At the PBEsol on HSE06 geometries level, Pd on the Ti site (PdTi) in tetragonal strontium titanate (space group I4/mcm, No. 140) (charge -2, spin 1, about Ci symmetry, nucleus: Ti with 6 O at 1.80 to 2.02 Å, 3.89 Å from the atom with the most spin, mean of 2 alike) (remark: not checked against measurements; some of the distortion may be the host's own) shows a ⁴⁷Ti quadrupolar coupling constant of -26.3 MHz.
At the HSE06 hybrid DFT level, Y on the Hf site next to Ti on the Hf site (YHf–TiHf) in hafnium silicate (space group I41/amd, No. 141) (charge 0, spin 1/2, about C1 symmetry, nucleus: Ti with 8 O at 1.96 to 2.57 Å, part of the defect, 2.18 Å from the atom with the most spin) (remark: not checked against measurements) shows a ⁴⁷Ti quadrupolar coupling constant of 29.7 MHz and an electric field gradient asymmetry parameter of 0.24.
According to PBEsol on HSE06 geometries, Ti on the Al site next to Hf on the Al site (TiAl–HfAl) in wurtzite aluminum nitride (space group P63mc, No. 186) (charge 0, spin 1, about C1 symmetry, nucleus: Ti with 4 N at 1.99 to 2.11 Å, part of the defect and with the most spin) (remark: not checked against measurements) has a ⁴⁷Ti quadrupolar coupling constant of -28.7 MHz.
At the r2SCAN on HSE06 geometries level, Ni on the Ti site (NiTi) in rutile titanium dioxide (charge -1, spin 1/2, about C2h symmetry, nucleus: Ti with 6 O at 1.86 to 2.01 Å, 3.53 Å from the atom with the most spin, mean of 4 alike) (remark: not checked against measurements) shows a ⁴⁷Ti quadrupolar coupling constant of -23.2 MHz.
At the HSE06 hybrid DFT level, Ti on the Ga site (TiGa) in zinc-blende gallium phosphide (space group F-43m, No. 216) (charge 0, spin 1/2, about D2 symmetry, nucleus: Ti with 4 P at 2.42 to 2.43 Å, part of the defect and with the most spin) (remark: not checked against measurements) shows a ⁴⁷Ti quadrupolar coupling constant of 38.5 MHz and an electric field gradient asymmetry parameter of 0.36.
According to HSE06 hybrid DFT, Ti on Si's site next to interstitial N in 4H-SiC (space group P63mc) (4H polytype, charge +2, spin 1/2, on the quasi-cubic site of Si, about Cs symmetry, nucleus: Ti with 5 C at 1.96 to 2.79 Å, 1 N at 2.15 Å and 2 Si at 2.64 Å, part of the defect, 2.15 Å from the atom with the most spin) (remark: not checked against measurements) has a ⁴⁷Ti quadrupolar coupling constant of 58.0 MHz and an electric field gradient asymmetry parameter of 0.21.
According to HSE06 hybrid DFT, a Ti interstitial (Ti_{i}) in zinc-blende gallium arsenide (space group F-43m, No. 216) (charge +2, spin 1, about C3v symmetry, nucleus: Ti with 4 Ga at 2.66 to 2.71 Å and 6 As at 2.79 to 2.87 Å, part of the defect and with the most spin) (remark: not checked against measurements) has a ⁴⁷Ti quadrupolar coupling constant of 25.5 MHz and an electric field gradient asymmetry parameter of 0.00.
At the HSE06 hybrid DFT level, Ti on the Mg site next to B on the Mg site (TiMg–BMg) in magnesium oxide (space group Fm-3m, No. 225) (charge +1, spin 1, about C1 symmetry, nucleus: Ti with 6 O at 2.08 to 2.25 Å, part of the defect and with the most spin) (remark: not checked against measurements) shows a ⁴⁷Ti quadrupolar coupling constant of -22.0 MHz and an electric field gradient asymmetry parameter of 0.13.